DFT results

the reaction MoOCl4* → MoOCl3* + Cl* on Si-terminated Mo3Si(110) precovered with 14.8 H per nm², 1.35 nm² cell by rev-vdW-DF2 (remark: this method missed its lab check on clean surfaces' barriers; the saddle has no imaginary mode on a rigid slab; the layer rearranges into a higher form than its reference, and a lower one may exist; any barrier to entering the layer is left out) => apparent activation barrier, referenced to the gas-phase reactant -2.82 eV
the reaction AlI3* → AlI2* + I* on Al/Ni-terminated NiAl(110) precovered with 3.2 CH2CHCH2 per nm², 0.94 nm² cell by optB88-vdW//rev-vdW-DF2 (remark: the same calculation in rev-vdW-DF2 missed its lab check on clean surfaces' barriers; the surface itself rearranges) => apparent activation barrier, referenced to the gas-phase reactant -1.33 eV
SiH3N(CH3)2* → SiH2N(CH3)2* + H* over Si-terminated TaSi2(10-12) in the presence of 7.9 CH3 per nm², cell cross-section 1.53 nm^2 by optB88-vdW//rev-vdW-DF2 (remark: the same calculation in rev-vdW-DF2 missed its lab check on clean surfaces' barriers; the layer has a lower arrangement that the search missed; the surface itself rearranges) => apparent activation barrier, referenced to the gas-phase reactant 0.45 eV
dissociation of adsorbed WO2F2 into adsorbed WO2F and F on O-covered, Si-terminated tetragonal WSi2(112) (4.8 O nm⁻²), cell cross-section 1.24 nm^2 by RPBE//rev-vdW-DF2 (remark: the barrier may be too high, as the path starts above the reactants' lowest state; the saddle has no imaginary mode on a rigid slab; the surface itself rearranges; any barrier to entering the layer is left out) => apparent activation barrier, referenced to the gas-phase reactant -1.30 eV
surface reaction O2(a) → 2 O(a) on rhodium (211) precovered with 1.7 MeCp per square nanometre, cell cross-section 1.78 nm^2 by r2SCAN+rVV10//rev-vdW-DF2 (remark: the same calculation in rev-vdW-DF2 missed its lab check on clean surfaces' barriers; the layer has a lower arrangement that the search missed; counts from the reactant's rearranged layer; the top may be too high, as its layer is in a higher form than the reactant's; any barrier to entering the layer is left out; the slab's lower magnetic state isn't used) => apparent activation barrier, referenced to the gas-phase reactant -2.05 eV
the reaction CH3OH* → CH3* + OH* on Mo(110) precovered with 8.0 O per nm², 1.12 nm² cell by optB88-vdW//rev-vdW-DF2 (remark: the same calculation in rev-vdW-DF2 missed its lab check on clean surfaces' barriers; any barrier to entering the layer is left out) => apparent activation barrier, referenced to the gas-phase reactant 0.16 eV
surface reaction H2O* → OH* + H* on the (111) face of iridium at an initial methylcyclopentadienyl (MeCp) coverage of 1.9 nm⁻², cell cross-section 1.61 nm^2 by r2SCAN+rVV10//rev-vdW-DF2 (remark: the same calculation in rev-vdW-DF2 missed its lab check on clean surfaces' barriers; any barrier to entering the layer is left out) => apparent activation barrier, referenced to the gas-phase reactant 0.17 eV
reaction AlH3(N(CH3)3)* → AlH2(N(CH3)3)* + H* on Ru(0001) precovered with 11.8 F per nm², cell cross-section 1.02 nm^2 by optB88-vdW//rev-vdW-DF2 (remark: the same calculation in rev-vdW-DF2 missed its lab check on clean surfaces' barriers; the saddle has no imaginary mode on a rigid slab; any barrier to entering the layer is left out; the saddle is mainly another motion than the bond's breaking) => apparent activation barrier, referenced to the gas-phase reactant -4.19 eV
reaction RuCl2(CO)3* → RuCl2(CO)2* + CO* on Al-terminated RuAl(100) precovered with 1.9 CH3CH(CH2)CH3 per nm², cell cross-section 1.07 nm^2 by RPBE//rev-vdW-DF2 => apparent activation barrier, referenced to the gas-phase reactant -1.34 eV, coverage-induced shift of the transition-state energy from its clean-surface value, both relative to the gas phase 0.83 eV
reaction Co(Me-amd)2* → Co(CH3NC(CH2)NCH3)(Me-amd)* + H* on Si-terminated CoSi2(111) precovered with 2.0 Me-amd per nm², 1.49 nm² cell, Me-amd: N,N'-dimethylacetamidinate by RPBE//rev-vdW-DF2 (remark: the layer rearranges into a higher form than its reference, and a lower one may exist) => apparent activation barrier, referenced to the gas-phase reactant 2.08 eV, coverage-induced shift of the transition-state energy from its clean-surface value, both relative to the gas phase 2.81 eV
Ti(CH3)Cl3* → Ti(CH3)Cl2* + Cl* over Al-terminated Al3Ti(110) in the presence of 7.1 CH3 per nm², cell cross-section 1.4 nm^2 by rev-vdW-DF2 (remark: this method missed its lab check on clean surfaces' barriers; the layer has a lower arrangement that the search missed; the surface itself rearranges; the layer rearranges into a higher form than its reference, and a lower one may exist; the search may have missed a lower arrangement of the layer; the layer is metastable; a lower path may have been missed; only an estimate, as no saddle converged) => apparent activation barrier, referenced to the gas-phase reactant 1.23 eV
Si3H8* → SiH3SiH2SiH2* + H* over Si-terminated NbSi2(10-12) in the presence of 7.8 CH3O per nm², cell cross-section 1.53 nm^2 by rev-vdW-DF2 (remark: this method missed its lab check on clean surfaces' barriers; the barrier may be too high, as the path starts above the reactants' lowest state; the surface itself rearranges; the layer rearranges into a higher form than its reference, and a lower one may exist) => apparent activation barrier, referenced to the gas-phase reactant 1.52 eV
reaction Al(CH3CH(CH2)CH3)2(acac)* → Al(CH3CH(CH2)CH3)(acac)* + CH3CH(CH2)CH3* on Al/Cu-terminated θ-CuAl2(101), acac: acetylacetonate by RPBE//rev-vdW-DF2 => apparent activation barrier, referenced to the gas-phase reactant 1.51 eV
reaction Ti(N(CH3)2)2Cl2* → Ti(CH3NCH2)(N(CH3)2)Cl2* + H* on Al-terminated γ-TiAl(110) precovered with 17.5 Al per nm², cell cross-section 1.37 nm^2 by RPBE//rev-vdW-DF2 (remark: the barrier may be too high, as the path starts above the reactants' lowest state; the barrier may be too low, as DFT didn't follow the whole path) => apparent activation barrier, referenced to the gas-phase reactant 1.29 eV, coverage-induced shift of the transition-state energy from its clean-surface value, both relative to the gas phase 0.24 eV
the reaction Ni(iPr-amd)2* → Ni(CH3CH(CH3)NC(CH2)NCH(CH3)CH3)(iPr-amd)* + H* on Ni/Si-terminated NiSi(111) precovered with 0.6 iPr-amd per nm², 1.54 nm² cell, iPr-amd: N,N'-diisopropylacetamidinate by r2SCAN+rVV10//rev-vdW-DF2 (remark: the same calculation in rev-vdW-DF2 missed its lab check on clean surfaces' barriers) => apparent activation barrier, referenced to the gas-phase reactant -1.41 eV
surface reaction Si2H6* → SiH3SiH2* + H* on CsCl-type RuSi (110), Ru/Si-terminated, carrying 13.4 O per nm² beforehand, cell cross-section 0.97 nm^2 by optB88-vdW//rev-vdW-DF2 (remark: the same calculation in rev-vdW-DF2 missed its lab check on clean surfaces' barriers; the layer has a lower arrangement that the search missed; the saddle has no imaginary mode on a rigid slab; the surface itself rearranges; may include a further rebuilding of the surface; any barrier to entering the layer is left out; DFT didn't follow the whole path) => apparent activation barrier, referenced to the gas-phase reactant -0.29 eV